{"formula": "MoW2Se3Te3", "sg": "P3m1", "case": "P = 4 GPa", "xc": "rev-vdW-DF2", "DOS within ~0.2 eV of EF [states/eV per atom]": 0.363}
{"formula": "C4H11NO2Te", "sg": "Pmn21", "xc": "r2SCAN+rVV10", "hole conductivity effective mass (directional harmonic mean) [m_e]": 1.500}
{"formula": "Sr3PbS4", "sg": "P4/mmm", "xc": "DFT-r2SCAN", "C13 [GPa]": 18.88, "C33 [GPa]": 122.8, "C44 [GPa]": 23.46, "Hill-averaged Poisson ratio": 0.244, "longitudinal sound velocity vl (polycrystalline) [km/s]": 4.653, "vt (polycrystal) [km/s]": 2.709}
{"formula": "HfZrVS6", "sg": "R3", "xc": "rVV10+SOC", "DOS within ~0.2 eV of EF [states/eV per atom]": 0.550, "highest spin moment of any atom [μ_B]": 1.074, "maximum absolute local orbital moment [μ_B]": 0.026}
{"formula": "TaMoCN", "sg": "P3m1", "case": "P3m1-ordered, unlike-pair fraction 6%", "xc": "DFT-r2SCAN", "ρ [g cm⁻³]": 11.73, "mean nearest-neighbour distance [Å]": 2.201, "lattice parameter a [Å]": 2.939, "c lattice constant [Å]": 22.92}
{"formula": "CaMn2C2", "sg": "Fddd", "case": "alternating spin-up and spin-down (010) planes", "xc": "v2-sregTM", "DOS within ~0.2 eV of EF [states/eV per atom]": 0.895, "highest spin moment of any atom [μ_B]": 0.581}
{"formula": "C4H8CuN2O4", "sg": "P21/c", "xc": "HSE06+D3", "highest spin moment of any atom [μ_B]": 0.705}
{"formula": "HgZn7S6Se2", "sg": "P3m1", "xc": "PET-OMat-S (machine-learned potential)", "remark": "without LO-TO splitting", "top zone-centre optical mode [1/cm]": 321}